Computed values

crystal & space group & case & theory & remark & result \\
\hline
α-cristobalite SiO₂(101) surface with 4.9 single silanol groups per nm² & - & band of the Si-O stretch of OH bonded to Si (mixed with the bend of OH bonded to Si; motion of the slab's own bonds; the higher in wavenumber of 2 such; 2 modes per cell) at the reacting site after the step O-Ru(C5H5)* + H2O + H2O → O-Ru(OH)* + CpH + H2O (earlier: RuCp2 binds at O-H and loses Cp as CpH), 1.6 nm² per periodic cell & r2SCAN+rVV10 & such values missed their lab check in r2SCAN+rVV10; the product may have lower forms & intensity-weighted average harmonic wavenumber 943 cm⁻¹; harmonic wavenumber with deuterium substituted for hydrogen 939 cm⁻¹ \\
reaction Al(C₂H₅)₃* → Al(C₂H₅)₂* + C₂H₅* on Al-terminated θ-CuAl₂(001) precovered with 2.2 hfac per nm² & - & 1.83 nm² cell, hfac: hexafluoroacetylacetonate & optB88-vdW//rev-vdW-DF2 & the same calculation in rev-vdW-DF2 missed its lab check on clean surfaces' barriers; the layer rearranges into a lower form than its reference; the barrier may be too high, as the path starts above the reactants' lowest state; the surface itself rearranges; counts from the reactant's rearranged layer; the top may be too high, as its layer is in a higher form than the reactant's; the search may have missed a lower arrangement of the layer; only an estimate, as no saddle converged & intrinsic activation energy of the surface step, from the adsorbed reactant 0.42 eV \\
amorphous oxide with a metal composition of In:Ga:Zn = 4:1:1 & - & Ga atom (with a share of the trapped electrons; neighbours O at 1.85, 1.86 and 1.94 Å; nearest metal In at 2.70 Å; 1.84 Å from the defect) at an O vacancy holding one H (charge -1; as H on metal; the missing O was bonded to 2 In, 1 Ga and 1 Zn; nearest metals In at 1.7 Å, Ga at 1.8 Å, Zn at 2.3 Å, In at 2.5 Å and Zn at 3.8 Å) & HSE06 ΔSCF on r2SCAN geometries & not checked against measurements; a learned potential made the glass; metals trap two of the electrons, and in HSE06 such forms are almost never as stable as charge +1; without the cell's charged background, about 0.2 eV higher per unit of positive charge & Ga 2p XPS binding energy shift vs. the mean over Ga atoms in the defect-free film -0.30 eV \\
orthorhombic perovskite O₃PbZr & Pbam & nitrogen interstitial (Nᵢ) & r2SCAN with HSE06 band edges & a lower state may be missing; the guest may have taken a host atom's site; a further charge may be stable & minimum stable charge state -3 e \\